Crystal & System & Functional & Remark & Isotropic hyperfine coupling A$_{iso}$ of the ⁷³Ge nucleus [MHz] & ⁷³Ge dipolar hyperfine constant T (A∥ = a$_{iso}$ + 2T) [MHz] \\
\hline
germanium (Ge) & copper substitutional, at the measured lattice, charge 0, spin 1/2, about Cs symmetry, nucleus: Ge with 4 Ge at 2.45 to 2.46 Å, 3.99 Å from the atom with the most spin, mean of 2 alike & DD-PBE0 on HSE06 geometries & probably depends on the cell's size; sensitive to the k-mesh; rough, as it's sensitive to the k-mesh; the isotropic part lacks core polarization & -4.57 & -2.13 \\